Compound & Space group & System & Theory & Result \\
\hline
tetragonal Cu4 La1 Y5 & P4/m & (201) slab & r²SCAN & surface energy σ 1.1 J m⁻² \\
monoclinic Ca1 Ni1 O6 Si2 & C2/c & - & r2SCAN+U & computed lowest direct bandgap 4.77 eV \\
BaZrO3 & Imma & (121) surface & r2SCAN+rVV10 & surface energy σ 1.5 J m⁻² \\
Ag2CdSiTe3S & Cm & - & HSEsol & formation energy from the elements -0.3 eV per atom \\
orthorhombic N1 Ti1 Zr2 & Immm & - & r²SCAN & bulk modulus B 148 GPa \\
monoclinic Na2 O2 Zn1 & P2₁/c & (10-2) slab & r²SCAN & surface energy σ 0.7 J m⁻² \\
stannite Cu₂BeSnS₄ & - & - & phonons at Γ and the response to a field (r2SCAN) & ε_static as supplied to AMSET 11.4; effective polar optical phonon energy ħω_po 40 meV \\
hexagonal yttrium oxide sulfide & P-3m1 & - & HSE06 & cell volume per atom 16 Å³/atom \\
rhombohedral Gd3 O6 Y1 & R-3 & - & HSE06, on the structure from r2SCAN & ε_∞ 3.69 \\
orthorhombic Cd1 O6 Pt3 & Cmmm & - & HSE06 & formation energy from the elements -0.7 eV per atom \\
Y4O4S3 & Amm2 & - & r2SCAN, static, by perturbation theory & max. static d_eff (all polarizations parallel) 8.59 pm/V; static Kurtz–Perry effective NLO coefficient d_KP 4.907 pm/V \\
orthorhombic O4 Sn1 V1 & Cmmm & (010) slab & r²SCAN & surface energy σ 0.9 J m⁻² \\
rhombohedral Ag3 N1 O3 Se1 & R3c & - & r2SCAN+rVV10 & bulk modulus B 65 GPa \\
ScNi2Al & Fm-3m & (331) surface, no spin & GGA-PBEsol & surface energy σ 1.9 J m⁻² \\
cubic Mn1 O4 Sc2 & Fd-3m & - & r²SCAN & bulk modulus B 158 GPa \\
O3-NaScO2 & R-3m & - & PBEsol, with HSE06's band energies & electron mobility weighted by the density-of-states effective mass to the power 3/2 130 cm² V⁻¹ s⁻¹; c-axis electron mobility (tetragonal, trigonal or hexagonal) 21 cm² V⁻¹ s⁻¹; conduction-band valley factor 3.4 \\